{"formula": "WMoSe4", "case": "sheet, on the lattice of WMoS4", "xc": "DFT-PBEsol", "electron effective mass [m_0]": 0.61}
{"formula": "Pb2HfSnO6", "sg": "Pmm2, no. 25", "xc": "TPSS", "electron effective mass [m_0]": 0.33}